DFT results

crystal	space group	system	theory	computed bandgap [eV]
InAl4PAs4	R3m	uniaxial [0001] strain of +1.5%, laterally clamped	HSE06	1.5